Computed values

Task: estimate the rev-vdW-DF2 result for SiH4 adsorbed on Ni/Si-terminated NiSi(111) precovered with 1.9 dmap per nm² (1.54 nm² cell, dmap: 1-dimethylamino-2-propoxide) (remark: this method missed its lab check on clean surfaces; an adsorbed state may be short-lived; the layer has a lower arrangement that the search missed; the clean surface's cell may differ in width; it binds differently on the clean surface).
Answer: change in adsorption energy from the clean surface (positive if weaker) -0.14 eV